Computed values

According to r2SCAN, against HSE06's band edges, H_i in cadmium thiogallate (CdGa2S4) has a donor level of interstitial hydrogen below the conduction-band minimum of 0.64 eV, an acceptor ionization energy of 2.66 eV and an energy separation between the deepest defect level and the nearest band edge of 0.64 eV.
At the r2SCAN, against HSE06's band edges level, H_i in tetragonal Br5KSr2 in I4/mcm shows a donor level of interstitial hydrogen below the conduction-band minimum of 2.44 eV, an acceptor ionization energy of 3.03 eV and an energy separation between the deepest defect level and the nearest band edge of 2.44 eV.
At the a hydrogen-like model (on r2SCAN+rVV10's band mass) level, H_i in orthorhombic BrCdCl in Pna21 shows a donor level of interstitial hydrogen below the conduction-band minimum of 0.03 eV and an energy separation between the deepest defect level and the nearest band edge of 0.03 eV.
At the r2SCAN+rVV10, against HSE06's band edges level, interstitial H in BaHgO2 in R-3m shows a donor level of interstitial hydrogen below the conduction-band minimum of 1.82 eV.